According to hybrid DFT (HSE06), the complex formed by tungsten replacing hafnium and yttrium replacing hafnium in ordered Hf0.5Zr0.5O2 in Pc (alloy with ordered site occupancies, energetically preferred defect structure taken separately for each charge) (remark: the supercell may bias an open shell's anisotropy; it may have changed its form; not checked against measurements) has a thermodynamic transition level ε(+1/0) relative to the valence band maximum under +2% biaxial strain in the (001) plane of 3.430 eV.